Calculated properties

Crystal  Space group  System  Functional  Remark  Formation enthalpy [eV]
orthorhombic intermetallic WIr₂Rh  Amm2, no. 38  neutral antisite W on the Rh sublattice, 32-atom host supercell, chemical potentials taken from the elemental phases  HSE06  doubtful: it includes the strain energy of another functional's geometry  0.27
Au5SiSb  P4/mmm  neutral Au-on-Si antisite, 28-atom cell, from the pure elements  WC  doubtful: it includes the strain energy of another functional's geometry  0.97
rhombohedral intermetallic BaMgAgGa  R3m, no. 160  neutral interstitial Xe atom, 32-atom host supercell, chemical potentials taken from the elemental phases  HSE06  doubtful: it includes the strain energy of another functional's geometry  3.37
hexagonal intermetallic BaCuSn  P6̄m2, no. 187  neutral antisite Cu on the Sn sublattice, 24-atom host supercell, chemical potentials taken from the elemental phases  HSE06  doubtful: it includes the strain energy of another functional's geometry  1.38
triclinic Y₆As₂PTe₃  P1̄, no. 2  neutral P interstitial, 36-atom host supercell, chemical potentials taken from the elemental phases  r2SCAN+D3(BJ)  -  1.67
monoclinic magnesium cadmium zinc oxide (MgCdZn₃O₅)  Cm, no. 8  neutral O vacancy (site 4 of 5), 30-atom host supercell, chemical potentials taken from the elemental phases  r²SCAN  -  3.65
TiTa3O6  R-3  neutral H interstitial, 40-atom cell, from the pure elements  MACE-MPA-0+D3(BJ) (machine-learned potential)  -  -0.83
tetragonal intermetallic TiIr₂Cu  P4/mmm, no. 123  neutral Ir vacancy, 32-atom host supercell, chemical potentials taken from the elemental phases  TM  doubtful: it includes the strain energy of another functional's geometry  2.35
monoclinic Ga₇P₃AsSb₃  Cm, no. 8  neutral interstitial O atom, 42-atom host supercell, chemical potentials taken from the elemental phases  r²SCAN  -  -2.10
rhombohedral sodium strontium tin chloride (Na₂SrSnCl₆)  R3, no. 146  neutral Na vacancy (site 1 of 2), 30-atom host supercell, chemical potentials taken from the elemental phases  PET-OMat-S (machine-learned potential)  -  3.34
orthorhombic ordered Hf₀.₅Zr₀.₅N  Pmmn, no. 59  neutral N vacancy, 32-atom host supercell, chemical potentials taken from the elemental phases  vdW-DF2  doubtful: it includes the strain energy of another functional's geometry  3.63
Hf3Zr3CN5  Pmm2  neutral O interstitial, 24-atom cell, from the pure elements  BEEF-vdW  doubtful: it includes the strain energy of another functional's geometry  0.20
Ba2GeO2Te2  P21/m  neutral Ge interstitial, 28-atom cell, from the pure elements  MS-PBEl  doubtful: it includes the strain energy of another functional's geometry  2.55
tetragonal GeSe₂  I4̄2d, no. 122  neutral antisite Se on the Ge sublattice, germanium-rich, 30 atoms/cell  HSE06  doubtful: it includes the strain energy of another functional's geometry  3.23
Y10In3Sn3  P-62m  neutral Y vacancy (next to 3 In, 3 Sn and 2 Y), 32-atom cell, from the pure elements  HSE06  doubtful: it includes the strain energy of another functional's geometry  3.13
cubic intermetallic Ta₇Ir  Pm3̄, no. 200  neutral antisite Ta on the Ir sublattice, iridium-rich, 32 atoms/cell  PBEsol  -  2.53
tetragonal intermetallic MgLa₂Cu₃Zn₄  P4̄m2, no. 115  neutral antisite Cu on the Zn sublattice (site 3 of 3), 30-atom host supercell, chemical potentials taken from the elemental phases  PBEsol  -  0.24
Y2SiS  I41/amd  neutral S vacancy, 32-atom cell, from the pure elements  r²SCAN  -  5.20
rhombohedral cesium tin mercury bromide (Cs₂SnHgBr₆)  R3̄, no. 148  neutral antisite Hg on the Cs sublattice, 30-atom host supercell, chemical potentials taken from the elemental phases  WC  doubtful: it includes the strain energy of another functional's geometry  5.11
rhombohedral HgZn₄S₂Te₃  R3m, no. 160  neutral S vacancy (site 1 of 2), 40-atom host supercell, chemical potentials taken from the elemental phases  LDA  doubtful: it includes the strain energy of another functional's geometry  3.97
ZrTaIr2  P4/mmm  neutral Ir-on-Zr antisite, 32-atom cell, from the pure elements  r2SCAN+SOC  doubtful: it includes the strain energy of another functional's geometry  0.54
triclinic In₆AlP₅Sb₂  P1, no. 1  neutral In vacancy (site 1 of 6), 28-atom host supercell, chemical potentials taken from the elemental phases  r²SCAN  -  3.00
monoclinic intermetallic Pt₄Pd₃Ni  C2/m, no. 12  neutral antisite Pd on the Pt sublattice (next to 1 Ni, 7 Pd and 4 Pt), 32-atom host supercell, chemical potentials taken from the elemental phases  PBEsol  -  0.04
tetragonal barium ytterbium tantalum oxide (Ba₂YbTaO₆)  I4/mmm, no. 139  neutral Ba vacancy, 30-atom host supercell, chemical potentials taken from the elemental phases  PBEsol  doubtful: the cells may be in different spin or electronic states, so their differences needn't come from the stated change  7.64
monoclinic hafnium titanium nickel silicide (HfTi₂Ni₂Si₃)  Pm, no. 6  neutral antisite Ni on the Ti sublattice (9-fold site), 32-atom host supercell, chemical potentials taken from the elemental phases  PET-OMat-S (machine-learned potential)  -  0.99
orthorhombic Rb₂Li₄SbBi  Pmm2, no. 25  neutral Rb interstitial, 32-atom host supercell, chemical potentials taken from the elemental phases  PBEsol  doubtful  1.25
orthorhombic intermetallic Sr₂Pd₄Zn₅  Fmmm, no. 69  neutral Zn vacancy (site 2 of 3), 33-atom host supercell, chemical potentials taken from the elemental phases  PBEsol  doubtful  1.38
hexagonal intermetallic Au₃Ag₂In  P6̄m2, no. 187  neutral In vacancy, 24-atom host supercell, chemical potentials taken from the elemental phases  HSE06  doubtful: it includes the strain energy of another functional's geometry  -0.14
tetragonal intermetallic Zr₄NiCu  P4/mcc, no. 124  neutral antisite Cu on the Zr sublattice, 24-atom host supercell, chemical potentials taken from the elemental phases  r²SCAN  -  0.73
rhombohedral Mg₂ScSbO₆  R3, no. 146  neutral Sb vacancy, 40-atom host supercell, chemical potentials taken from the elemental phases  r²SCAN  -  13.06
monoclinic niobium molybdenum chromium nitride (Nb₂MoCrN₄)  C2/m, no. 12  neutral antisite Cr on the Nb sublattice, 32-atom host supercell, chemical potentials taken from the elemental phases  HSE06  doubtful: it includes the strain energy of another functional's geometry  2.89
ZrGe4SiN8  R3m  neutral N vacancy (next to 3 Ge and 1 Si), 28-atom cell, from the pure elements  TPSS  doubtful: it includes the strain energy of another functional's geometry  2.95